Calculated properties

- the aqueous cleavage of the Si-N bond of Si(OH)3-NHSiH3 (a cluster model of silicon nitride) by H3PO4, 1 further explicit water, etchant at 1 mol/L, associative path: ωB97M-V/C-PCM//B3LYP-D4 (remark: this method missed its lab check; the change with temperature is unreliable; ωB97M-V's Si-N barriers are far below those from measured etch rates) log10 of the Eyring rate per bond in s⁻¹ (80 °C, 1 mol/L of etchant) 5.6, log10 of the Eyring rate per bond in s⁻¹ (160 °C, 1 mol/L of etchant) 5.0
- Si(CH₃)(OH)₂–CH₃ + HF (aqueous Si–C cleavage, low-k organosilicate cluster model), 3 additional explicit water molecules, 1 M etchant, dissociative pathway: PBE0-D3(BJ)/SMD//B3LYP-D4 (remark: this method missed its lab check; the change with temperature is unreliable) log10 of the Eyring rate per bond in s⁻¹ (80 °C, 1 mol/L of etchant) -12.1
- the aqueous cleavage of the Si-O bond of SiF3-OSiH3 (a cluster model of SiO2) by F⁻, 2 further explicit waters, etchant at 1 mol/L, associative path: DLPNO-CCSD(T)/CBS//B3LYP-D4 plus ωB97M-V/SMD solvation (remark: this method missed its lab check; the change with temperature is unreliable) log10 of the Eyring rate per bond in s⁻¹ (80 °C, 1 mol/L of etchant) 3.2
- aqueous cleavage of the Ge-Ge bond of Ge(OGeH3)3-GeH3 (a cluster model of germanium under its native oxide) by F⁻, 3 additional explicit water molecules, 1 M etchant, associative mechanism: LC-ωPBE-D3(BJ)/SMD//B3LYP-D4 (remark: this method missed its lab check; the change with temperature is unreliable; rough, as its top isn't a saddle; ωB97M-V's barriers for Ge and SiGe are far above those from measured etch rates) log10 of the Eyring rate per bond in s⁻¹ (80 °C, 1 mol/L of etchant) -11.8
- the aqueous cleavage of the Si-N bond of Si(NH2)F2-N(SiH3)2 (a cluster model of silicon nitride) by HF with HCl, 3 further explicit waters, etchant at 1 mol/L, its parts already together, associative path: LC-ωPBE-D3(BJ)/SMD//B3LYP-D4 (remark: this method missed its lab check; the change with temperature is unreliable; a structure keeps a stray imaginary mode; probably overstates the barrier, as another protonated group would leave first; ωB97M-V's Si-N barriers are far below those from measured etch rates) log10 of the Eyring rate per bond in s⁻¹ (80 °C, 1 mol/L of preassociated etchant) 7.5
- aqueous cleavage of the Si-Si bond of Si(OH)₂-Si on an edge of a ten-atom silicon cage capped with H, as on a (100) face (a cluster model of silicon), by HF₂⁻ with NH₄⁺, reactants plus 3 explicit H2O, preformed etchant complex conc. 1 M, associative mechanism: r²SCAN-D4/SMD//B3LYP-D4 (remark: this method missed its lab check; the change with temperature is unreliable) log10 of the Eyring rate per bond in s⁻¹ (80 °C, 1 mol/L of preassociated etchant) 4.0
- the aqueous cleavage of the Si-Ge bond of SiH2(GeH3)-GeH3 (a cluster model of SiGe) by F⁻, 1 further explicit water, etchant at 1 mol/L, associative path: r²SCAN-D4/SMD//B3LYP-D4 (remark: this method missed its lab check; the change with temperature is unreliable; with so few waters the barrier may be far off; ωB97M-V's barriers for Ge and SiGe are far above those from measured etch rates) log10 of the Eyring rate per bond in s⁻¹ (80 °C, 1 mol/L of etchant) 6.7
- the aqueous cleavage of the Si-H bond of SiH-H on an edge of a ten-atom cage cut from silicon and capped with H, as on a (100) face (a cluster model of silicon) by water (helped by H3PO4), 3 further explicit waters, etchant at 1 mol/L, direct path with no adduct: ωB97M-V/C-PCM//B3LYP-D4 (remark: this method missed its lab check; the change with temperature is unreliable) log10 of the Eyring rate per bond in s⁻¹ (80 °C, 1 mol/L of etchant) -11.7, log10 of the Eyring rate per bond in s⁻¹ (160 °C, 1 mol/L of etchant) -9.1
- the aqueous cleavage of the Ge-Ge bond of GeH(GeH3)2-GeH3 (a cluster model of germanium) by OH⁻ with N(CH3)4⁺, 3 further explicit waters, etchant at 1 mol/L, its parts already together, direct path with no adduct: ωB97M-V/C-PCM//B3LYP-D4 (remark: this method missed its lab check; the change with temperature is unreliable; ωB97M-V's barriers for Ge and SiGe are far above those from measured etch rates) log10 of the Eyring rate per bond in s⁻¹ (80 °C, 1 mol/L of preassociated etchant) -3.1
- oxidation of the Si–Sn bond in the SiGeSn cluster model SiH₃-SnH₃ by HO₂⁻ in water, stepwise oxidation mechanism, 3 additional explicit waters, etchant concentration 1 mol/L: LC-ωPBE-D3(BJ)/SMD//B3LYP-D4 (remark: this method missed its lab check; the change with temperature is unreliable) log10 of the Eyring rate per bond in s⁻¹ (80 °C, 1 mol/L of etchant) 2.1
- aqueous cleavage of the Si-O bond of SiF-O at a corner of the cube Si8O12, whose other corners bear H (a cluster model of SiO2) by HF2⁻, 3 additional explicit water molecules, 1 M etchant, associative mechanism: LC-ωPBE-D3(BJ)/SMD//B3LYP-D4 (remark: this method missed its lab check; the change with temperature is unreliable) log10 of the Eyring rate per bond in s⁻¹ (80 °C, 1 mol/L of etchant) 3.3
- the aqueous cleavage of the Sc-O bond of Sc(OH)F(H2O)-OSc(OH)2(H2O) (a cluster model of Sc2O3) by H3PO4, 3 further explicit waters, etchant at 1 mol/L, a path on which the metal first binds the new group: PBE0-D3(BJ)/SMD//B3LYP-D4 (remark: this method missed its lab check; the change with temperature is unreliable; the metal has fewer neighbors than in many solids, so may react far more easily than its film; the metal may hold too few waters; ωB97M-V's barriers on metals are below measured ones; forms with a further bridge, which can be much lower, were left out) log10 of the Eyring rate per bond in s⁻¹ (80 °C, 1 mol/L of etchant) 5.4, log10 of the Eyring rate per bond in s⁻¹ (160 °C, 1 mol/L of etchant) 6.7
- wet-etch step in which HCl in water breaks the Al-N bond of the AlN cluster model AlCl₂(H₂O)-NHAl(OH)₂(H₂O), reactants plus 3 explicit H2O, preformed etchant complex conc. 1 M, incoming group attaches to the metal first: r²SCAN-D4/SMD//B3LYP-D4 (remark: this method missed its lab check; the change with temperature is unreliable; a structure keeps a stray imaginary mode; the metal has fewer neighbors than in many solids, so may react far more easily than its film; the metal may hold too few waters; ωB97M-V's barriers on metals are below measured ones; forms with a further bridge, which can be much lower, were left out) log10 of the Eyring rate per bond in s⁻¹ (80 °C, 1 mol/L of preassociated etchant) 0.3
- the aqueous cleavage of the Ge-Si bond of Ge(OH)F2-SiH3 (a cluster model of SiGe) by F⁻, 3 further explicit waters, etchant at 1 mol/L, associative path: ωB97M-V/C-PCM//B3LYP-D4 (remark: this method missed its lab check; the change with temperature is unreliable; ωB97M-V's barriers for Ge and SiGe are far above those from measured etch rates) log10 of the Eyring rate per bond in s⁻¹ (80 °C, 1 mol/L of etchant) -9.5
- Ga–O scission reaction between HF and a water-solvated gallium silicate cluster (Ga(OH)₂(H₂O)-OSi(OH)₃), with 3 extra explicit water molecules and 1 M etchant, route where the new group first attaches to the metal: ωB97M-V/C-PCM//B3LYP-D4 (remark: this method missed its lab check; the change with temperature is unreliable; the metal has fewer neighbors than in many solids, so may react far more easily than its film; the metal may hold too few waters; ωB97M-V's barriers on metals are below measured ones; forms with a further bridge, which can be much lower, were left out) log10 of the Eyring rate per bond in s⁻¹ (80 °C, 1 mol/L of etchant) 7.1
- the aqueous cleavage of the Ge-N bond of GeF3-NHGe(OH)3 (a cluster model of the oxidised surface of a nitride of Ge) by HCl, 3 further explicit waters, etchant at 1 mol/L, its parts already together, associative path: LC-ωPBE-D3(BJ)/SMD//B3LYP-D4 (remark: this method missed its lab check; the change with temperature is unreliable; rough, as its top isn't a saddle) log10 of the Eyring rate per bond in s⁻¹ (80 °C, 1 mol/L of preassociated etchant) 5.1
- oxidation by aqueous H₂O₂ of the Si–Si bond in silicon modeled as a Si(SiH₃)F₂–SiH₃ cluster, stepwise oxidation mechanism, 4 additional explicit waters, etchant concentration 1 mol/L: ωB97M-V/C-PCM//B3LYP-D4 (remark: this method missed its lab check; the change with temperature is unreliable) log10 of the Eyring rate per bond in s⁻¹ (80 °C, 1 mol/L of etchant) 1.5
- aqueous cleavage of the Si-O bond of SiF-O at a bridgehead of the cage Si(OSiH2O)3SiH (a cluster model of SiO2) by HF2⁻, 3 additional explicit water molecules, 1 M etchant, associative mechanism: PBE0-D3(BJ)/SMD//B3LYP-D4 (remark: this method missed its lab check; the change with temperature is unreliable) log10 of the Eyring rate per bond in s⁻¹ (80 °C, 1 mol/L of etchant) 3.3
- oxidation of the Si-Si bond in the silicon cluster model Si(SiH₃)₂F-SiH₃ by aqueous H₂O₂/HF, 3 additional explicit water molecules, 1 M preassociated etchant, stepwise oxidation: PBE0-D3(BJ)/SMD//B3LYP-D4 (remark: this method missed its lab check; the change with temperature is unreliable) log10 of the Eyring rate per bond in s⁻¹ (80 °C, 1 mol/L of preassociated etchant) -0.9
- wet-etch step in which H₃PO₄ in water breaks the Si-O bond of the SiO₂ cluster model Si(OH)F₂-OSiH₃, cluster-continuum, 1 added explicit waters, etchant at 1 M, addition–elimination via an adduct: LC-ωPBE-D3(BJ)/SMD//B3LYP-D4 (remark: this method missed its lab check; the change with temperature is unreliable) log10 of the Eyring rate per bond in s⁻¹ (80 °C, 1 mol/L of etchant) 3.3, log10 of the Eyring rate per bond in s⁻¹ (160 °C, 1 mol/L of etchant) 3.3
- the aqueous oxidation of the Si-Si bond of SiH(OSiH3)2-SiH3 (a cluster model of silicon's native oxide) by H2O2 with HCl, 3 further explicit waters, etchant at 1 mol/L, its parts already together, one-step oxidation: PBE0-D3(BJ)/SMD//B3LYP-D4 (remark: this method missed its lab check; the change with temperature is unreliable) log10 of the Eyring rate per bond in s⁻¹ (80 °C, 1 mol/L of preassociated etchant) -4.8